Computed values

unpassivated germanium (100) in the p(2×2) tilted-dimer structure, C atom (in C2H6N; bonded to 3 H and N; one of 2 alike) of the adsorbed product of the step Ta(NMe2)5 → Ta(NMe2)4* + NMe2*, coverage = 0.78/nm2 / HSE06 ΔSCF on r2SCAN+rVV10 geometries (remark: its lab check passed, but had no case like this; the product may have lower forms) / C 1s core ionization energy (relative to the vacuum level of the surface with no adsorbate, calibrated using one experimental peak) 290.33 eV
w-aluminum nitride, iron-for-aluminum substitution (Fe_Al), charge 0, spin 5/2, about C3v symmetry, nucleus: N with 3 Al at 1.88 Å and 1 Fe at 1.97 Å, 1.97 Å from the atom with the most spin / r2SCAN on HSE06 geometries / e²Qq/h (¹⁴N) 0.34 MHz / Voronoi spin population of the atom 0.193 electrons
zinc-blende gallium arsenide, selenium-for-arsenic substitution (Se_As), charge +1, atom: As with 4 Ga at 2.43 to 2.47 Å, 4.0 Å from the defect / PBEsol ΔSCF on r2SCAN geometries (remark: such values missed their lab check; one k-point can split like atoms by about 0.3 eV) / ΔBE(As 3d) vs. defect-free bulk 0.26 eV
a 4-layer stack of GaSe in AbbA BccB CbbC BaaB stacking, sites lettered from the bottom, anions in capitals / rev-vdW-DF2 (remark: not checked against measurements) / average electrostatic potential at the atoms of layer 2 relative to those of layer 1 (layers numbered from the bottom) -13.0 mV / average electrostatic potential at the atoms of layer 3 relative to those of layer 2 (layers numbered from the bottom) 1.5 mV / average electrostatic potential at the atoms of layer 4 relative to those of layer 3 (layers numbered from the bottom) -37.7 mV
disilicon dinitride oxide, silicon recoil atom, sinoite, lattice a > b > c, PKA coordinated by 3 N + 1 O, 200 atoms, T = 0 K, launched ≈3° off a bond line, directed away from the bonded atom, 68° off the direction to a bonded neighbour, 81° off c, its line missing the N atom 0.7 Å ahead by 1.6 Å, E_PKA = 42.8 eV, one trajectory / HSE06 on r2SCAN geometries (remark: not checked against measurements) / max. PE over trajectory frames (perfect lattice taken as zero) 35.41 eV
the reaction Al(CH3)Br* → AlBr* + CH3* on Al-terminated D023-ZrAl3(110) / rev-vdW-DF2 (remark: this method missed its lab check) / activation energy (E_a) relative to the adsorbed reactant state 0.43 eV
elementary step SiH3Cl* → SiH3* + Cl* on NbSi2(10-12) (Si termination) with N(CH3)2 pre-adsorbed at 3.9 per nm², in-plane cell area 1.53 nm² / optB88-vdW//rev-vdW-DF2 (remark: the same calculation in rev-vdW-DF2 missed its lab check on clean surfaces' barriers; the layer rearranges into a higher form than its reference, and a lower one may exist; any barrier to entering the layer is left out; only an estimate, as no saddle converged) / TS energy vs. gas-phase reactant 0.10 eV
amorphous indium gallium zinc oxide with an atomic ratio of In:Ga:Zn = 1:3:6, Zn atom (bonded to 4 O; 3.32 Å from the defect) at an O vacancy with one H 3.7 Å away (charge -1; as H on metal; the missing O was bonded to 1 Ga and 3 Zn; the metals nearest to the vacant site are Ga at 1.3 Å, Ga at 1.7 Å, Zn at 2.3 Å, Zn at 3.3 Å and Zn at 3.4 Å) / DFT (r2SCAN) (remark: such values missed their lab check; a learned potential made the glass; metals trap two of the electrons, and in HSE06 such forms are almost never as stable as charge +1) / C_Q (e²qQ/h) of ⁶⁷Zn 10.7 MHz / quadrupolar asymmetry parameter η_Q 0.45
gas-phase ligand-exchange reaction IrHF5 + BH3 → IrH2F4 + BH2F / ωB97X-D3(BJ) / new B–F bond length in the second product 1.32 Å / Mayer bond order of the second product's new boron–fluorine bond 1.21 / q(B) (Hirshfeld, second product) 0.26 e
titanium trialuminide (I4/mmm), V_Al–P complex, most stable Al vacancy site, P with 4 Ti and 8 Al neighbors / DFT (r2SCAN) (remark: not checked against measurements) / ZPE-uncorrected E_bind(P_i–vacancy) with attraction taken as positive 4.45 eV / E_b of interstitial P to the vacancy (with ZPE, E_b > 0 for attraction) 4.46 eV
thermal atomic layer deposition of Rh on Rh(100) using [RhCl(CO)2]2, O3 and H2, pulsed in that order, doses: 10 Pa for 2 s then 100 Pa for 10 s then 100 Pa for 10 s, with 5 s purges / a mean-field microkinetic model on optB88-vdW//rev-vdW-DF2 (worse than guessing on published processes) (remark: this model missed its lab check; the model has no sink for the precursor's carbon, so any that stays limits growth; no sign that the precursor is stable; saturation is unsure, as dense layers rebuild the surface) / top of the ALD temperature window over a 50 to 400 °C sweep 225 °C
Nb_Si defect in the topmost plane of the Si-terminated (011) surface of PtSi, unit cell with b < a < c / r2SCAN+rVV10 on rescaled rev-vdW-DF2 geometries (remark: the same calculation in rev-vdW-DF2 missed its lab check on pure metals; magnetic, but relaxed without spin) / E_f(Nb_Si) with respect to solid Nb and Si 2.10 eV / energy change on moving the impurity to this site from an equivalent site 5.1 Å below the surface 0.17 eV